Calculated properties

We ran HSE06 on a Si dangling bond (backed by three Si) with added Cl near the interface of HfO2 on Si(001) (0.6 Å into the Si from interface 1, the upper (001) face of Si against HfO2) (remark: one site in one model; the site was built around H, so may be tight; a lower structure may be missing; not checked against measurements) and found that its binding energy (positive if bound) relative to a free Cl atom (charge 0 before and after) is 3.04 eV, its binding energy (positive if bound) relative to a free Cl atom (Fermi level at mid-gap of Si) is 3.04 eV and its binding energy (positive if bound) relative to a free Cl atom (Fermi level at the CBM of Si) is 2.77 eV.
When a Si dangling bond (backed by three O) with added Cl near the interface of SiO2 on Si0.75Ge0.25(110) strained to Si (4.3 Å deep in a-SiO₂, measured from interface 2) is calculated with HSE06 (remark: one site in one model; the site was built around H, so may be tight; a lower structure may be missing; not checked against measurements), the binding energy (positive if bound) relative to a free Cl atom (charge 0 before and after) is 4.67 eV, the binding energy (positive if bound) relative to a free Cl atom (Fermi level at the VBM of Si0.75Ge0.25) is 4.10 eV, the binding energy (positive if bound) relative to a free Cl atom (Fermi level at mid-gap of Si0.75Ge0.25) is 4.54 eV and the binding energy (positive if bound) relative to a free Cl atom (Fermi level at the CBM of Si0.75Ge0.25) is 4.67 eV.
When a Si dangling bond (backed by two Ge and one Si) with added Cl near the interface of HfO2/SiO2 on Si0.75Ge0.25(001) strained to Si (0.6 Å into the Si₀.₇₅Ge₀.₂₅ from interface 4, lower (001) face of Si₀.₇₅Ge₀.₂₅ against SiO₂) is calculated with HSE06 (remark: one site in one model; the site was built around H, so may be tight; a lower structure may be missing; not checked against measurements), the binding energy (positive if bound) relative to a free Cl atom (charge 0 before and after) is 3.03 eV, the binding energy (positive if bound) relative to a free Cl atom (Fermi level at the VBM of Si0.75Ge0.25) is 3.03 eV, the binding energy (positive if bound) relative to a free Cl atom (Fermi level at mid-gap of Si0.75Ge0.25) is 3.03 eV and the binding energy (positive if bound) relative to a free Cl atom (Fermi level at the CBM of Si0.75Ge0.25) is 2.61 eV.
We ran HSE06 on an O vacancy with added Cl near the interface of amorphous HfO2 on amorphous In2O3 (0.6 Å into the amorphous In2O3 from interface 1) (remark: one site in one model; not checked against measurements) and found that its binding energy (positive if bound) relative to a free Cl atom (charge +1 before and after) is 3.23 eV.
When V_O–Cl complex near the a-Al₂O₃/a-InGaZnO₄ interface (1.5 Å deep in a-InGaZnO₄, measured from interface 1) is calculated with r²SCAN (remark: one site in one model; a nearby site is lower; a lower state of another sort isn't counted; a lower structure may be missing; not checked against measurements), the binding energy (positive if bound) relative to a free Cl atom (Fermi level at the VBM of amorphous InGaZnO4) is 1.97 eV, the binding energy (positive if bound) relative to a free Cl atom (Fermi level at mid-gap of amorphous InGaZnO4) is 2.72 eV and the binding energy (positive if bound) relative to a free Cl atom (Fermi level at the CBM of amorphous InGaZnO4) is 3.48 eV.
When a Si dangling bond (backed by three N) with added Cl near the interface of SiO2 on Si3N4 (6.8 Å deep in a-Si₃N₄, measured from interface 1) is calculated with HSE06 (remark: one site in one model; the site was built around H, so may be tight; a lower structure may be missing; not checked against measurements), the binding energy (positive if bound) relative to a free Cl atom (charge +1 before and after) is 0.15 eV, the binding energy (positive if bound) relative to a free Cl atom (Fermi level at mid-gap of amorphous Si3N4) is 2.15 eV and the binding energy (positive if bound) relative to a free Cl atom (Fermi level at the CBM of amorphous Si3N4) is 2.40 eV.
When a near-interface Ge2O≡Ge• center with added Cl in SiO₂/Ge(001) (d_int = 0.6 Å (in Ge, from interface #1)) is calculated with r²SCAN (remark: one site in one model; the site was built around H, so may be tight; a lower structure may be missing; not checked against measurements), the binding energy (positive if bound) relative to a free Cl atom (charge 0 before and after) is 2.84 eV, the binding energy (positive if bound) relative to a free Cl atom (Fermi level at the VBM of Ge) is 2.65 eV, the binding energy (positive if bound) relative to a free Cl atom (Fermi level at mid-gap of Ge) is 2.52 eV and the binding energy (positive if bound) relative to a free Cl atom (Fermi level at the CBM of Ge) is 2.39 eV.
We ran r²SCAN on V_O–Cl complex near the a-SiO₂/a-InGaZnO₄ interface (0.7 Å deep in a-InGaZnO₄, measured from interface 2) (remark: one site in one model; not checked against measurements) and found that its binding energy (positive if bound) relative to a free Cl atom (charge +1 before and after) is 4.57 eV.
We ran HISS on an O vacancy with added Cl near the interface of amorphous Al2O3 on bixbyite In2O3(001) (0.1 Å into the amorphous Al2O3 from interface 1) (remark: one site in one model; includes a wider rearrangement of the stack; not checked against measurements) and found that its binding energy (positive if bound) relative to a free Cl atom (charge +1 before and after) is 2.61 eV and its binding energy (positive if bound) relative to a free Cl atom (Fermi level at the CBM of bixbyite In2O3) is 2.05 eV.